Simulation summary

DFT-r2SCAN gives an In atom (neighbours O at 2.03, 2.12 and 2.21 Å; nearest metal Ga at 3.00 Å; 3.94 Å from the defect) with the most spin in its sphere at an O vacancy holding one H (charge 0; as H on metal; the missing O was bonded to 3 In and 1 Zn; nearest metals In at 2.1 Å, Zn at 2.3 Å, In at 2.5 Å, In at 2.8 Å and Ga at 3.0 Å) in InGaZnO4 (amorphous) (remark: not checked against measurements; a learned potential made the glass; this method's Ga and In couplings were 30 to 70% too small in two measured radicals; the isotropic part lacks core polarization; this form is never the stable one in HSE06) an isotropic ¹¹⁵In hyperfine coupling of 6518 MHz, a principal ¹¹⁵In hyperfine value (smallest in size) of 6425 MHz, a principal ¹¹⁵In hyperfine value (middle in size) of 6429 MHz and a principal ¹¹⁵In hyperfine value (largest in size) of 6700 MHz.